Simulation summary

[HSE] Ga_Si near the Si3N4/GaN heterointerface on the polar faces, depth 5.6 Å in a-Si3N4 from interface 1 with the Ga face (0001) of GaN, site with 4 N neighbours (remark: one site in one model; shallow levels aren't counted; includes a wider rearrangement of the stack; its depth differs with its charge): lowest-energy charge state with the Fermi level at the GaN valence band edge = 1 e, most stable defect charge when the Fermi energy is at the bottom of the GaN conduction band = -1 e